DFT results

[r2SCAN] BaNb2O6 in Pbam: Pugh's ratio B/G = 2.08, speed of longitudinal sound waves = 6.15 km/s, transverse sound velocity = 3.33 km/s, average sound velocity = 3.72 km/s, Debye temperature = 461 K, minimum lattice thermal conductivity = 1.2 W m-1 K-1
[r2SCAN] orthorhombic ErGa in Cmcm, orthorhombic: mean Bader atomic volume of erbium = 18.4 Å^3, mean Bader atomic volume of gallium = 27.4 Å^3
[r2SCAN] Cu2Cr3HfS8 in Pmna: fractional change in magnetic moment per fractional change in volume = 0.59, bulk modulus (K) = 93.0 GPa
[r2SCAN+rVV10] monoclinic La6AgTe5 in C2/m, monoclinic: 5s-projected electron count per Te site in the occupied bands = 1.6, tellurium 5s band centre (filled states only, Fermi level at zero) = -12.12 eV, 5p-projected electron count per Te site in the occupied bands = 4.3, tellurium 5p band centre (filled states only, Fermi level at zero) = -3.87 eV
[r2SCAN+rVV10 shifted to the HSE06 gap] rhombohedral CeIBrF in R3m, rhombohedral: energy at which direct absorption first reaches 1 per micrometre = 3.96 eV, calculated absorption edge offset above E_g = 0.04 eV, energy at which direct absorption first reaches 10 per micrometre = 5.80 eV, direct absorption coefficient at 589 nm = 0.00 per μm, maximum theoretical PV efficiency for a 0.5-micrometer-thick absorber (direct absorption only) = 0.0 %
[r2SCAN+U] orthorhombic MnSbO4 in Pnc2, orthorhombic: formation enthalpy = -1.78 eV atom⁻¹
[r2SCAN] orthorhombic ZrFeAl in Amm2, orthorhombic: DOS at E_F = 0.64 per eV per atom
[r2SCAN] tetragonal Y2FeAgC in P4/mmm, tetragonal: ε_2^inter(3 eV) = 10, ε_2^inter(5 eV) = 4.6
[r2SCAN+rVV10] monoclinic C10H12N6O in C2/c, monoclinic: formation enthalpy = 0.08 eV atom⁻¹
[r2SCAN] tetragonal W2Ga5 in P4/mbm, tetragonal: elastic tensor component C11 = 257 GPa, elastic tensor component C12 = 110 GPa, elastic tensor component C13 = 72.6 GPa, elastic tensor component C33 = 403 GPa, elastic tensor component C44 = 49.6 GPa, elastic tensor component C66 = 88.9 GPa
[r2SCAN+U] monoclinic CeV2F8 in C2/m, monoclinic: net magnetic moment μ = 0.09 μ_B/atom
[r2SCAN] monoclinic Cs2Zn(SO4)2·6H2O in P21/c, monoclinic: elastic tensor component C44 = 8.5 GPa, elastic tensor component C55 = 14.1 GPa, elastic tensor component C66 = 5.4 GPa, elastic tensor component C15 = -6.6 GPa, elastic tensor component C25 = 0.6 GPa, elastic tensor component C35 = -4.2 GPa